{"compound": "Nb2MgS4", "space_group": "Pnnm, #58", "system": "H_i (q = 0) defect, vs. pure elements, 28 atoms/cell", "method": "MACE-MPA-0+D3(BJ) (machine-learned potential)", "formation enthalpy [eV]": -0.3}
{"compound": "Sn3CdPb3Te7", "space_group": "P1, #1", "system": "Va_Sn (q = 0) defect (site 2 of 3), vs. pure elements, 28 atoms/cell", "method": "WC", "remark": "doubtful: it includes the strain energy of another functional's geometry", "formation enthalpy [eV]": 1.6}
{"compound": "PtLa2Se", "space_group": "P63/mmc, #194", "system": "Va_Se (q = 0) defect, vs. pure elements, 32 atoms/cell", "method": "r2SCAN+SOC", "formation enthalpy [eV]": 4.6}
{"compound": "PtNb2Si2", "space_group": "C2/m, #12", "system": "Va_Si (q = 0) defect (next to 7 Nb, 1 Pt and 1 Si), vs. pure elements, 30 atoms/cell", "method": "r2SCAN+rVV10", "formation enthalpy [eV]": 2.1}
{"compound": "Sn2CdPbSe4", "space_group": "P2/m, #10", "system": "Va_Sn (q = 0) defect (site 2 of 2), vs. pure elements, 32 atoms/cell", "method": "PET-OMat-S (machine-learned potential)", "formation enthalpy [eV]": 0.9}
{"compound": "Al3Ga3AsSb5", "space_group": "Pm, #6", "system": "Va_Sb (q = 0) defect (site 5 of 5), vs. pure elements, 24 atoms/cell", "method": "DFT (PBEsol)", "formation enthalpy [eV]": 3.0}
{"compound": "ScHf2NbO8", "space_group": "I-4", "system": "neutral Sc-on-Hf antisite (8-fold site), 24-atom cell, from the pure elements", "method": "DFT-LDA", "remark": "doubtful: it includes the strain energy of another functional's geometry", "formation enthalpy [eV]": 2.7}
{"compound": "VMgF6", "space_group": "R-3, #148", "system": "neutral antisite vanadium on the magnesium sublattice, vs. pure elements, 32 atoms/cell", "method": "DFT (PBEsol)", "formation enthalpy [eV]": 1.7}
{"compound": "ZrWO4", "space_group": "I41/amd", "system": "neutral Zr-on-W antisite, 24-atom cell, from the pure elements", "method": "HSE06 hybrid DFT", "remark": "doubtful: it includes the strain energy of another functional's geometry", "formation enthalpy [eV]": -6.6}
{"compound": "ZnCd5S4Se2", "space_group": "P3m1, #156", "system": "Va_S (q = 0) defect (site 4 of 4), vs. pure elements, 36 atoms/cell", "method": "HSE06 hybrid DFT", "remark": "doubtful: it includes the strain energy of another functional's geometry", "formation enthalpy [eV]": 2.9}
{"compound": "Cs2ZrO3", "space_group": "Cmcm", "system": "neutral H interstitial, 36-atom cell, from the pure elements", "method": "AM05", "remark": "doubtful: it includes the strain energy of another functional's geometry", "formation enthalpy [eV]": 2.0}
{"compound": "CuBSSe", "space_group": "I212121, #24", "system": "Va_Cu (q = 0) defect, vs. pure elements, 32 atoms/cell", "method": "r2SCAN+D4", "formation enthalpy [eV]": 0.4}
{"compound": "B2 ScZn", "space_group": "Pm-3m", "system": "neutral Zn vacancy, 32-atom cell, Sc-rich", "method": "PET-OMat-S (machine-learned potential)", "formation enthalpy [eV]": 0.9}
{"compound": "ordered Ge0.875Si0.125", "space_group": "P-4m2, #115", "system": "Va_Ge (q = 0) defect (site 1 of 4), 32-atom supercell, Si-rich conditions", "method": "DFT (PBEsol)", "remark": "doubtful", "formation enthalpy [eV]": 2.7}
{"compound": "Pt4La3Ge2Si2", "space_group": "Immm, #71", "system": "Va_Pt (q = 0) defect (4-fold site), vs. pure elements, 33 atoms/cell", "method": "r2SCAN meta-GGA", "formation enthalpy [eV]": 2.0}
{"compound": "InBiO4", "space_group": "P2/c", "system": "neutral O vacancy (next to 2 Bi and 1 In), 24-atom cell, from the pure elements", "method": "PBEsol+D3", "remark": "doubtful: it includes the strain energy of another functional's geometry", "formation enthalpy [eV]": 1.7}
{"compound": "SnGeSi4N8", "space_group": "I-4, #82", "system": "Ge_i (q = 0) defect, vs. pure elements, 28 atoms/cell", "method": "r2SCAN+rVV10", "formation enthalpy [eV]": 7.4}
{"compound": "AlBrI2", "space_group": "Cm, #8", "system": "Al_i (q = 0) defect, vs. pure elements, 36 atoms/cell", "method": "rVV10", "formation enthalpy [eV]": 2.1}
{"compound": "PtSn2TiS8", "space_group": "P2/m, #10", "system": "S_Sn (q = 0) defect (site 1 of 2), vs. pure elements, 24 atoms/cell", "method": "DFT-LDA", "remark": "doubtful: it includes the strain energy of another functional's geometry", "formation enthalpy [eV]": 2.6}
{"compound": "MgBaS2O8", "space_group": "R-3, #148", "system": "Va_Ba (q = 0) defect, vs. pure elements, 48 atoms/cell", "method": "r2SCAN meta-GGA", "formation enthalpy [eV]": 12.0}
{"compound": "Rh4LaGe2", "space_group": "P42/mnm, #136", "system": "Va_La (q = 0) defect, vs. pure elements, 28 atoms/cell", "method": "PET-MAD-S 1.6 (machine-learned potential)", "formation enthalpy [eV]": 3.9}
{"compound": "4H-germanium carbide", "system": "Va_Ge (q = 0) defect (site 2 of 2), 32-atom supercell, C-rich conditions", "method": "MS-B86bl", "remark": "doubtful: it includes the strain energy of another functional's geometry", "formation enthalpy [eV]": 6.6}
{"compound": "RuHfPb2O6", "space_group": "I4/m, #87", "system": "Va_Pb (q = 0) defect, vs. pure elements, 30 atoms/cell", "method": "r2SCAN+rVV10", "remark": "doubtful: it includes the strain energy of another functional's geometry", "formation enthalpy [eV]": 1.9}
{"compound": "ordered HfSe1.4Te0.6", "space_group": "Cm, #8", "system": "Va_Te (q = 0) defect (site 1 of 3), vs. pure elements, 30 atoms/cell", "method": "vdW-DF-cx", "remark": "doubtful: it includes the strain energy of another functional's geometry", "formation enthalpy [eV]": 3.2}
{"compound": "GaCd2AgSe4", "space_group": "Cm, #8", "system": "Va_Se (q = 0) defect (next to 1 Ag and 3 Cd), vs. pure elements, 32 atoms/cell", "method": "DFT (PBEsol)", "formation enthalpy [eV]": 1.8}
{"compound": "LaRh6Se8", "space_group": "R-3", "system": "neutral Se-on-Rh antisite, 30-atom cell, from the pure elements", "method": "HSE06 hybrid DFT", "remark": "doubtful: it includes the strain energy of another functional's geometry", "formation enthalpy [eV]": 1.7}
{"compound": "HgTeSe2", "space_group": "C2/m, #12", "system": "Va_Te (q = 0) defect, vs. pure elements, 36 atoms/cell", "method": "optB88-vdW", "remark": "doubtful", "formation enthalpy [eV]": 0.9}
{"compound": "Cu9Al2Ge", "space_group": "P4/mmm", "system": "neutral Ge-on-Cu antisite (site 2 of 4), 48-atom cell, from the pure elements", "method": "MACE-MPA-0 (machine-learned potential)", "formation enthalpy [eV]": 0.7}
{"compound": "NbSe2ICl", "space_group": "P-1, #2", "system": "Va_Se (q = 0) defect (site 2 of 2), vs. pure elements, 30 atoms/cell", "method": "DFT-LDA", "remark": "doubtful: it includes the strain energy of another functional's geometry", "formation enthalpy [eV]": 0.8}
{"compound": "CuGaSn3O8", "space_group": "Cm", "system": "neutral Sn vacancy (site 2 of 2), 26-atom cell, from the pure elements", "method": "HSE06 hybrid DFT", "remark": "doubtful: it includes the strain energy of another functional's geometry", "formation enthalpy [eV]": 8.0}
{"compound": "AlNiSc", "space_group": "P31m, #157", "system": "Va_Sc (q = 0) defect, vs. pure elements, 27 atoms/cell", "method": "DFT-LDA", "remark": "doubtful: it includes the strain energy of another functional's geometry", "formation enthalpy [eV]": 3.6}
{"compound": "Ga5In3P2As6", "space_group": "C2, #5", "system": "Va_Ga (q = 0) defect (site 1 of 4), vs. pure elements, 32 atoms/cell", "method": "PET-OMat-S (machine-learned potential)", "formation enthalpy [eV]": 3.2}